Simulation summary

## ML MoSi2N4/titanium ditelluride
r2SCAN+rVV10 with HSE06 band edges results
remark: this method failed a lab check: a barrier's change between two contacts, against spectra
n-type SBH: 1.367 eV
p-type SBH: 1.01 eV

## β-ZrMo2O8 (001) with a L10 NbIr (100) overlayer
r2SCAN+rVV10 with HSE06 band edges results
remark: this method failed a lab check: a barrier's change between two metals on one substrate
n-type SBH: 0.35 eV
p-type SBH: 3.98 eV

## PdGa on H-terminated diamond(111)
r2SCAN with HSE06 band edges results
remark: this method failed its lab check
n-type SBH: 4.73 eV
p-type SBH: 0.57 eV

## amorphous Al0.8Hf0.2O0.97N0.42 on GaN
r2SCAN with hybrid band edges results
remark: a learned potential made the glass; this method failed a lab check: barrier for electrons
ΔE_c (Al0.8Hf0.2O0.97N0.42 minus GaN): 1.691 eV

## VP4 on 3C-SiC(001)
r2SCAN with HSE06 band edges results
remark: this method failed its lab check
n-type SBH: 0.07 eV
p-type SBH: 2.16 eV

## trigonal BaMg2P2 (10-11) with a cubic lanthanum monosulfide (100) overlayer
r2SCAN+rVV10 with HSE06 band edges results
remark: this method failed a lab check: a barrier's change between two metals on one substrate
n-type SBH: 0.16 eV
p-type SBH: 1.60 eV

## wurtz-stannite AgCd2GaS4 (110) with a trigonal titanium diselenide (0001) overlayer
r2SCAN+rVV10 with HSE06 band edges results
remark: this method failed a lab check: a barrier's change between two metals on one substrate
n-type SBH: 1.32 eV
p-type SBH: 0.91 eV

## cubic aluminum phosphide (100) with a tetragonal zirconium silicon sulfide (001) overlayer
r2SCAN+rVV10 with HSE06 band edges results
remark: this method failed a lab check: a barrier's change between two metals on one substrate
n-type SBH: 1.81 eV
p-type SBH: 0.46 eV

## orthorhombic magnesium silicon nitride (100) with a bcc tantalum (100) overlayer
r2SCAN+rVV10 with HSE06 band edges results
remark: this method failed a lab check: a barrier's change between two metals on one substrate
n-type SBH: 2.29 eV
p-type SBH: 3.30 eV

## TiGa3 contact to germanium (110)
r2SCAN with HSE06 band edges results
remark: this method failed its lab check
n-type SBH: 0.57 eV
p-type SBH: 0.09 eV

## cubic barium selenide (100) with a hexagonal tantalum disulfide (0001) overlayer
r2SCAN+rVV10 with HSE06 band edges results
remark: this method failed a lab check: a barrier's change between two metals on one substrate
n-type SBH: 2.43 eV
p-type SBH: 0.24 eV

## cubic ScPtSb (110) with a hexagonal zirconium diboride (10-11) overlayer
r2SCAN+rVV10 with HSE06 band edges results
remark: this method failed a lab check: a barrier's change between two metals on one substrate
n-type SBH: 0.91 eV
p-type SBH: -0.13 eV

## trigonal Mg4Ta2O9 (0001) with a hexagonal Ti2GaC (0001) overlayer
r2SCAN+rVV10 with HSE06 band edges results
remark: this method failed a lab check: a barrier's change between two metals on one substrate
n-type SBH: 0.36 eV
p-type SBH: 5.53 eV

## tetragonal tellurium dioxide (101) with a hexagonal molybdenum monocarbide (10-10) overlayer
r2SCAN+rVV10 with HSE06 band edges results
remark: this method failed a lab check: a barrier's change between two metals on one substrate
n-type SBH: 1.97 eV
p-type SBH: 2.15 eV

## orthorhombic silver sulfate (001) with a tetragonal PdHg (101) overlayer
r2SCAN+rVV10 with HSE06 band edges results
remark: this method failed a lab check: a barrier's change between two metals on one substrate
n-type SBH: 1.45 eV
p-type SBH: 1.71 eV

## Ir(111) on HfO2(111) (baddeleyite structure)
r2SCAN+rVV10 with HSE06 band edges results
n-type SBH: 2.39 eV

## perovskite gadolinium scandate (100) with a δ-NbN (100) overlayer
r2SCAN+rVV10 with HSE06 band edges results
remark: this method failed a lab check: a barrier's change between two metals on one substrate; 4f levels left out
n-type SBH: 2.21 eV
p-type SBH: 4.08 eV

## Y3Si5 contact to zinc oxide (0001)
r2SCAN with HSE06 band edges results
remark: this method failed its lab check
n-type SBH: -0.07 eV
p-type SBH: 2.57 eV

## P42/n Hf3Ge(100) on P2/c Lu2WO6(100)
r2SCAN+rVV10 with HSE06 band edges results
remark: this method failed a lab check: a barrier's change between two metals on one substrate
n-type SBH: 0.45 eV
p-type SBH: 4.29 eV

## amorphous yttrium zirconate on top of Si3Ge
r2SCAN with hybrid band edges results
remark: a learned potential made the glass; this method failed its lab check
ΔE_c (Y2Zr2O7 minus Si3Ge): 1.617 eV
ΔE_v (barrier for holes from Si3Ge into Y2Zr2O7): 3.195 eV

## rhombohedral Ba2NF (10-14) with a bcc chromium (100) overlayer
r2SCAN+rVV10 with HSE06 band edges results
remark: this method failed a lab check: a barrier's change between two metals on one substrate
n-type SBH: 0.03 eV
p-type SBH: 1.81 eV

## Ba on c-BN(110)
r2SCAN with HSE06 band edges results
remark: this method failed its lab check
n-type SBH: 1.66 eV
p-type SBH: 4.12 eV

## dinickel silicide contact to Cd2SeTe (001)
r2SCAN with HSE06 band edges results
remark: this method failed a lab check: a barrier's change between two contacts on one III–V crystal; this method failed a lab check: a barrier's change between two nitrides or other such compounds on Si or Ge
n-type SBH: -0.06 eV
p-type SBH: 1.16 eV

## Zr5Pb3 contact to zinc selenide (001)
r2SCAN with HSE06 band edges results
remark: this method failed its lab check
n-type SBH: 0.70 eV
p-type SBH: 1.59 eV

## tetragonal tin dioxide (110) with a bcc chromium (100) overlayer
r2SCAN+rVV10 with HSE06 band edges results
remark: this method failed a lab check: a barrier's change between two metals on one substrate
n-type SBH: -0.27 eV
p-type SBH: 3.12 eV

## Pt3Pb on 6H-SiC(0001)
r2SCAN with HSE06 band edges results
remark: this method failed its lab check
n-type SBH: 1.30 eV
p-type SBH: 1.61 eV

## CuAu (101)/niobium pentoxide (100) (B-type pentoxide type) interface
r2SCAN+rVV10 with HSE06 band edges results
n-type SBH: 0.36 eV

## tetragonal NaMgAs (001) with a hexagonal AuSn (10-11) overlayer
r2SCAN+rVV10 with HSE06 band edges results
remark: this method failed a lab check: a barrier's change between two metals on one substrate
n-type SBH: 1.03 eV
p-type SBH: 0.72 eV

## P63/mmc C(0001) on F-43m TiPtGe(110)
r2SCAN+rVV10 with HSE06 band edges results
remark: this method failed a lab check: a barrier's change between two metals on one substrate
n-type SBH: 1.11 eV
p-type SBH: 0.39 eV

## Pnma PtSi(101) on I-42d CuInSe2(101)
r2SCAN+rVV10 with HSE06 band edges results
remark: this method failed a lab check: a barrier's change between two metals on one substrate
n-type SBH: 0.09 eV
p-type SBH: 0.65 eV

## ZrGa2 contact to c-BN (001)
r2SCAN with HSE06 band edges results
remark: this method failed its lab check
n-type SBH: 3.13 eV
p-type SBH: 2.65 eV

## zirconium nitride contact to boron arsenide (110)
r2SCAN with HSE06 band edges results
remark: this method failed a lab check: a barrier's change between two contacts on one III–V crystal; this method failed a lab check: a barrier's change between two nitrides or other such compounds on Si or Ge
n-type SBH: 1.37 eV
p-type SBH: 0.39 eV